DFT results

formula, space group, case, theory, remark, result
Mo5Al22, Fdd2, -, rev-vdW-DF2, -, formation energy -0.25 eV per atom
an isolated pair of neutral Ti and Ni atoms, -, "lowest electronic state found, relative to the separate atoms", scalar-relativistic LDA, not checked against measurements, pair potential V(r) at r = 1.1 Å 31.53 eV; pair potential V(r) at r = 1.2 Å 16.10 eV; pair potential V(r) at r = 1.3 Å 6.925 eV; pair potential V(r) at r = 1.4 Å 1.760 eV; pair potential V(r) at r = 1.5 Å -1.256 eV; pair potential V(r) at r = 1.6 Å -2.964 eV
bcc Mo Σ3 (112)[1-10] coherent twin boundary with Mn at the boundary, -, "substituting for Mo, 2.74 solute atoms per nm²", r2SCAN + Landauer transport, this method missed its lab check on pure metals' clean boundaries; the functionals differ widely on the added resistance; what a magnetic solute adds depends strongly on the functional; the functionals differ on the solute's moment; may not be converged, RA_doped − RA_clean 0.109 fΩ m²; resistance-area product 0.769 fΩ m²; 1 − T̄ (T̄ = mean electron transmission probability) 48.0 %; ballistic Landauer conductance per unit area 0.6240 ×10¹⁵ S/m²
parallel bilayer MoS2 on the sliding pathway with initial state AbA BcB and final state AbA CaC, -, "at -2% biaxial strain, sites lettered from the bottom, anions in capitals", rev-vdW-DF2, not checked against measurements, "cell parameter a (kept at the isolated-layer value, including the applied strain) 3.100 Å; change in the electrostatic potential jump, upper minus lower vacuum 111.4 mV; switchable P_2D (half the absolute change in vertical dipole per area) 0.493 pC/m; 2D elastic coefficient C11 for an individual layer 159.7 N/m; 2D elastic coefficient C12 for an individual layer 36.1 N/m"
a-Ga-Zn-O (cation ratio Ga:Zn = 2:1), -, "O atom (neighbours Ga at 1.87 Å (which has 4 O), Zn at 1.97 Å (2 O), Zn at 1.99 Å (4 O), Zn at 2.17 Å (4 O); 2.87 Å from the defect) at an O vacancy (charge +1; the missing O was bonded to 1 Ga and 2 Zn; nearest metals Zn at 1.5 Å, Ga at 2.0 Å, Zn at 2.8 Å, Ga at 3.0 Å and Zn at 3.1 Å)", HSE06 on r2SCAN geometries, a learned potential made the glass; this form is never the stable one in HSE06, l = 0 component of the spin population in the atom's PAW augmentation sphere 0.008 electrons; p-orbital spin population in the atom's PAW sphere 0.053 electrons
gas-phase dissociation Rh(EtCp)(CO) → Rh(CO) + EtCp, -, -, ωB97M-V//ωB97X-D3(BJ), not checked against measurements; a ground state's spin is unsure, bond dissociation energy (BDE) at 0 K 2.86 eV
cyclo[C(C)CHCHCHCH]* + O* → cyclo[C(C)CCHCHCH]* + OH* on Ru(0001), -, -, RPBE//rev-vdW-DF2, not checked against measurements, "reaction energy relative to isolated adsorbed species, without coadsorbate interactions 1.01 eV"
gas-phase negative ion formation via e⁻ + WO2Br2 → WO2Br⁻ + Br, -, -, ωB97M-V//ωB97X-D3(BJ), not checked against measurements, thermochemical reaction threshold ΔE(0 K) 1.19 eV
diamond cubic Si, Fd-3m, "interstitial Ir, net spin 0 μB at charge +1 and 1 μB at charge 0", r²SCAN, the spin is unsure; such energies were too low in their lab check, "vertical emission energy for radiative capture of an electron by the defect in charge state +1 0.60 eV; E_abs for electron photoemission to the conduction band from q = 0 (vertical) 0.75 eV; vertical valence-band-to-defect transition energy, initial charge +1 0.17 eV"
gas-phase reaction TiMe → Ti + Me, -, -, a collision-limit estimate on ωB97M-V//PBE0-D3(BJ), not checked against measurements; a ground state's spin is unsure, "log10 k_∞ (s⁻¹), upper bound, 200 °C -7.1; log10 k_∞ (s⁻¹), upper bound, 300 °C -3.1; log10 k_∞ (s⁻¹), upper bound, 400 °C -0.3"
cleavage of the Ta-N bond by aqueous F⁻ in the TaO(OH)2-NHTaO(OH)2 cluster model of an oxidized Ta nitride surface, -, "3 further explicit waters, etchant at 1 mol/L, a path on which the metal first binds the new group", LC-ωPBE-D3(BJ)/SMD//B3LYP-D4, "this method missed its lab check; includes the metal's uptake of water; the metal may hold too few waters; forms with a further bridge, which can be much lower, were left out", "Gibbs free energy of association of the separated reactants into the reactant complex at 25 °C -74.5 kJ mol⁻¹; relative Gibbs energy of TS1 (Ta-F bond forming and H transfer, 25 °C, separated reactants taken as zero) -62.2 kJ mol⁻¹; Gibbs energy with respect to the infinitely separated reactants of the intermediate with the bond intact and a new group other than water coordinated to the metal at 25 °C -151.3 kJ mol⁻¹; free energy of the second transition state (Ta–N bond breaking) relative to the isolated reactants at 25 °C -97.6 kJ mol⁻¹; Gibbs energy ΔG of the post-reactive complex relative to the reactants at infinite separation (25 °C) -170.3 kJ mol⁻¹"
one Hf adatom on free-standing monolayer h-BN with a tetravacancy (one N and its three neighbours removed) whose 6 rim atoms each hold one H, -, where it lands, r2SCAN+rVV10, -, q_Bader(Hf) 0.39 e; Hirshfeld spin moment of Hf 1.30 Bohr magnetons; total magnetization 2 Bohr magnetons; r_min(Hf–N) 2.46 Å; r_min(Hf–B) 2.53 Å
reaction of adsorbed SiN(CH3)2 with adsorbed H to form adsorbed HN(CH3)2 and adsorbed Si on Ni-terminated δ-Ni2Si(100) (unit cell with b < a < c), -, -, optB88-vdW//rev-vdW-DF2, not checked against measurements; the surface itself rearranges, "reaction energy relative to isolated adsorbed species, without coadsorbate interactions -0.27 eV"
amorphous indium gallium zinc oxide with an atomic ratio of In:Ga:Zn = 2:1:1, -, "In atom (neighbours O at 2.07, 2.09, 2.12, 2.15, 2.33 and 2.39 Å; nearest metal In at 3.33 Å; 2.85 Å from the defect) at interstitial H (charge +1; as a hydroxyl; nearest metals In at 2.6 Å, In at 2.8 Å, In at 2.8 Å, In at 3.0 Å and Ga at 3.1 Å)", HSE06 on r2SCAN geometries, "such values missed their lab check, which had only other elements; a learned potential made the glass", ¹¹⁵In C_Q 306 MHz; η_Q 0.12
dissociative electron attachment to gas-phase Ru(CO)2(N2) producing Ru(CO)(N2)⁻ and CO, -, -, r2SCAN-D4//ωB97X-D3(BJ), not checked against measurements, thermochemical reaction threshold ΔE(0 K) 0.53 eV
monoclinic HfO2, P21/c, "Ta on Hf's site, net spin 0 μB at charge +1 and 1 μB at charge 0", HSE06, such energies were too low in their lab check, vertical emission energy for radiative capture of an electron by the defect in charge state +1 0.30 eV; E_abs for electron photoemission to the conduction band from q = 0 (vertical) 2.03 eV
neutral Na atom interacting with a neutral La atom in vacuum, -, "lowest electronic state found, classical scattering by the repulsive part of the potential, by centre-of-mass energy", scalar-relativistic PBE0, not checked against measurements, cross section for momentum transfer at an energy of 100 eV 3.92 Å²; cross section for momentum transfer at an energy of 300 eV 2.21 Å²; cross section for momentum transfer at an energy of 1000 eV 1.12 Å²; cross section for momentum transfer at an energy of 3000 eV 0.527 Å²
a-In-Ga-O (cation ratio In:Ga = 1:1), -, "O atom (bonded to 2 In and 1 Ga; 2.90 Å from the defect) at an O vacancy holding two H (charge +2; as one H on metal and a hydroxyl; the missing O was bonded to 2 In and 1 Ga; nearest metals Ga at 1.9 Å, In at 2.3 Å, In at 2.3 Å, Ga at 3.6 Å and In at 3.7 Å)", r²SCAN, such values missed their lab check; a learned potential made the glass, C_Q (e²qQ/h) of ¹⁷O 4.87 MHz; η_Q 0.39
neutral Ag atom interacting with a neutral Lu atom in vacuum, -, "lowest electronic state found, head-on collision, by centre-of-mass energy", scalar-relativistic MP2, not checked against measurements, internuclear separation at closest approach for E = 1 eV 1.983 Å; internuclear separation at closest approach for E = 3 eV 1.874 Å; internuclear separation at closest approach for E = 10 eV 1.674 Å; internuclear separation at closest approach for E = 30 eV 1.445 Å; internuclear separation at closest approach for E = 100 eV 1.177 Å; internuclear separation at closest approach for E = 300 eV 0.947 Å
single Zn interstitial in amorphous sp² BN, -, "charge +2, mean over cells' lowest sites", r²SCAN, this method missed its lab check; the glass is a bond-switching model, distance from Zn to its nearest neighbor 1.88 Å
gas-phase reaction FeCp2 + HF → FeCpF + CpH, -, -, transition-state theory on PBE0-D3(BJ), not checked against measurements; the products need a change of spin; the barrier from the reactants' complex may be much higher, base-10 logarithm of the per-molecule reaction rate in s⁻¹ at 200 °C and p(co-reactant) = 100 Pa -12.1; base-10 logarithm of the per-molecule reaction rate in s⁻¹ at 300 °C and p(co-reactant) = 100 Pa -9.1; base-10 logarithm of the per-molecule reaction rate in s⁻¹ at 400 °C and p(co-reactant) = 100 Pa -7.0
MgO, Fm-3m, "Pb on Mg's site, neutral, 1e20 defects/cm³", r2SCAN + T-matrix and Boltzmann transport, this method missed its lab check, "κ_L (300 K, defect mass perturbation only) 41.3 W/m-K; κ_lat at 300 K with the defect modeled as a pure force-constant perturbation 39.2 W/m-K"
gaseous Mn(MeCp)(CO)3, -, name: tricarbonyl(methylcyclopentadienyl)manganese, ωB97M-V//ωB97X-D3(BJ), -, energy change of the cation on relaxation from the neutral geometry -0.44 eV
amorphous Al2O3 with an OH coverage of 7.2 nm⁻², -, "etch step *Al + *OH + HBr(g) → *Al-Br + H2O(g) (HBr turning OH into H2O), 1.11 nm² cell", r2SCAN+rVV10, "not checked against measurements; a higher saddle may lie on the way; a lower path may exist; one patch of a glass that a learned potential made; other bonds change too; the saddle covers only a later part of the step; the surface is metastable, as it has a lower form", E_TS − E_IS 0.02 eV; saddle-point energy relative to the separated reactants -0.65 eV
a-Ga-Zn-O (cation ratio Ga:Zn = 5:1), -, "Ga atom (neighbours O at 1.80, 1.83 and 1.89 Å; nearest metal Ga at 2.74 Å; 1.8 Å from the defect) with the most spin in its sphere at an O vacancy holding one H (charge 0; as H on metal; the missing O was bonded to 3 Ga; nearest metals Ga at 1.6 Å, Ga at 1.8 Å, Ga at 2.0 Å, Ga at 3.5 Å and Ga at 3.5 Å)", LAK on r2SCAN geometries, not checked against measurements; a learned potential made the glass; the structure isn't a minimum in HSE06; the isotropic part lacks core polarization; this form is never the stable one in HSE06, ⁶⁹Ga Fermi-contact hyperfine constant 1515 MHz; smallest-magnitude principal value of the ⁶⁹Ga hyperfine tensor 1439 MHz; ⁶⁹Ga HFC tensor principal value of intermediate magnitude 1443 MHz; largest-magnitude principal value of the ⁶⁹Ga hyperfine tensor 1662 MHz
"V_O filled by one H in amorphous In-Ga-O, In:Ga = 3:1", -, "charge -1, with H bonded to In at 1.87 Å, In at 2.18 Å, In at 2.19 Å, and 2.37 Å from the nearest O", r²SCAN, a learned potential made the glass; this method's wavenumbers just missed their lab check, top harmonic frequency among the H vibrations 1333 1/cm; net Bader charge of H -0.50 e
orthorhombic LuCoC2, "Amm2, #38", "r2SCAN structure, axes a < b < c", PBEsol + Boltzmann transport with a constant mean free path, not checked against measurements, "transverse orbital magnetoresistance ratio averaged over three axes for field times mean free path of 100 T nm 0.99 %; transverse orbital magnetoresistance ratio averaged over three axes for field times mean free path of 1000 T nm 33 %; longitudinal orbital magnetoresistance Δρ/ρ at Bℓ = 100 T nm, averaged over three axes 0.45 %; longitudinal orbital magnetoresistance Δρ/ρ at Bℓ = 1000 T nm, averaged over three axes 12 %"
Rh(CH2CHCHCH2)Cp adsorbed on Rh(211), -, -, RPBE//rev-vdW-DF2, the same calculation in rev-vdW-DF2 missed its lab check, "formation energy (against Rh(CH2CHCHCH2)Cp(g)) -1.25 eV; reaction energy of formation from solid rhodium, gaseous CH4 and gaseous H2 10.52 eV"
c-In2O3, -, "In-site Mg complexed with a vacant In site, charge 0, spin 1, on the In site with 6 O at a mean 2.18 Å and the In site with 6 O at a mean 2.19 Å, about C1 symmetry, nucleus: In with 5 O at 2.08 to 2.18 Å, 3.62 Å from the atom with the most spin", PBEsol on HSE06 geometries, the isotropic part lacks core polarization, ¹¹⁵In isotropic hyperfine constant -6.21 MHz; anisotropic ¹¹⁵In hyperfine interaction constant b (A∥ = a + 2b) 1.00 MHz
cubic Ta, "Im-3m, #229", "in tension along [100], other stresses relaxed", r²SCAN, -, separation of the neighboring tantalum atoms pulled apart most under tensile loading to 12.5% strain 3.716 Å; separation of the neighboring tantalum atoms pulled apart most under tensile loading to 15% strain 3.798 Å; separation of the neighboring tantalum atoms pulled apart most under tensile loading to 16.4% strain 3.845 Å; separation of the neighboring tantalum atoms pulled apart most under tensile loading to 17.5% strain 3.881 Å; separation of the neighboring tantalum atoms pulled apart most under tensile loading to 18.1% strain 3.901 Å; separation of the neighboring tantalum atoms pulled apart most under tensile loading to 18.8% strain 3.922 Å
gas-phase reaction MoO2Br2 + Si(NH2)(OSiH3)3 → MoO2(NHSi(OSiH3)3)Br + HBr, -, second reactant: a molecular model of an amino group on oxide; surface modeled: silicon oxynitride, transition-state theory with Eckart tunneling on PBE0-D3(BJ)//ωB97X-D3(BJ), "not checked against measurements; another of the model's groups binds in the highest saddle, which may lie too low", base-10 logarithm of the limiting high-pressure rate constant k_∞ in cm³ molecule⁻¹ s⁻¹ at 100 °C -22.8; base-10 logarithm of the limiting high-pressure rate constant k_∞ in cm³ molecule⁻¹ s⁻¹ at 200 °C -21.7; base-10 logarithm of the limiting high-pressure rate constant k_∞ in cm³ molecule⁻¹ s⁻¹ at 300 °C -20.9; base-10 logarithm of the limiting high-pressure rate constant k_∞ in cm³ molecule⁻¹ s⁻¹ at 400 °C -20.4
amorphous SiO2 (4.1 F nm⁻²), -, "ligand transfer F* + Hhfac → hfac* + HF, which hands hfac to a top Si atom (originally bonded to 3 O and 1 F), 1.45 nm² cell", ωB97M-V//r2SCAN+rVV10, not checked against measurements; one patch of a glass that a learned potential made, "binding energy of the reactant on the surface before reaction (negative if bound) -0.68 eV; E_rxn, isolated reactants to isolated products 0.65 eV; ΔE from separated reactants to adsorbed products, prior to desorption 0.36 eV; product desorption energy 0.28 eV"